Calculated properties

According to HSE06 hybrid DFT, InAl3As3Bi (space group #38) has a density ρ of 4.974 g/cm^3, a ⟨dNN⟩ of 2.509 angstrom, a lattice parameter a of 4.197 angstrom, a b lattice parameter of 8.410 angstrom, a c lattice constant of 11.91 angstrom and an average distance from the Bi site to its 4 nearest neighbors of 2.687 angstrom.

At the r2SCAN meta-GGA level, GeSc2Te4 (space group #119) shows a density ρ of 5.464 g/cm^3, a ⟨dNN⟩ of 2.909 angstrom, a lattice parameter a of 5.909 angstrom, a c lattice constant of 11.71 angstrom and an average distance from the Sc site to its 6 nearest neighbors of 2.937 angstrom.

According to HSE06 hybrid DFT, Y2NiZnO6 (space group #148) has a density ρ of 6.149 g/cm^3, a ⟨dNN⟩ of 1.949 angstrom, a lattice parameter a of 5.438 angstrom, a c lattice constant of 12.59 angstrom and an average distance from the Ni site to its 6 nearest neighbors of 1.855 angstrom.

According to r2SCAN meta-GGA, CaZrSO6 (space group #149) has a density ρ of 3.956 g/cm^3, a ⟨dNN⟩ of 1.806 angstrom, a lattice parameter a of 5.086 angstrom, a c lattice constant of 4.859 angstrom and an average distance from the S site to its 6 nearest neighbors of 1.681 angstrom.

At the r2SCAN meta-GGA level, ZrMo3V2N6 (space group #156) shows a density ρ of 7.899 g/cm^3, a ⟨dNN⟩ of 2.124 angstrom, a lattice parameter a of 2.858 angstrom and a c lattice constant of 16.79 angstrom.

According to r2SCAN meta-GGA, CoCu4Ti7 (space group #35) has a density ρ of 6.071 g/cm^3, a ⟨dNN⟩ of 2.467 angstrom, a lattice parameter a of 4.761 angstrom, a b lattice parameter of 8.402 angstrom, a c lattice constant of 8.863 angstrom and a mean distance between the Ti site and its first-shell neighbors of 2.750 angstrom.

According to r2SCAN meta-GGA, CsGeSbI6 (space group P312) has a density ρ of 3.966 g/cm^3, a ⟨dNN⟩ of 3.111 angstrom, a lattice parameter a of 7.714 angstrom, a c lattice constant of 8.845 angstrom and an average distance from the I site to its 2 nearest neighbors of 3.026 angstrom.

At the r2SCAN meta-GGA level, Ga8N4As3Sb (space group #156) shows a density ρ of 5.738 g/cm^3, a ⟨dNN⟩ of 2.119 angstrom, a lattice parameter a of 3.624 angstrom, a c lattice constant of 24.43 angstrom and an average distance from the N site to its 4 nearest neighbors of 2.100 angstrom.